Simulation summary

[r²SCAN] BaPbZr2O6 [Amm2, orthorhombic], at 3 gigapascals: volume = 14.5 Å³/atom
[PET-OMat-S (machine-learned potential)] NbCoCu [Imma, orthorhombic], +1.6% isotropic strain within the (001) plane: volume = 13.5 Å³/atom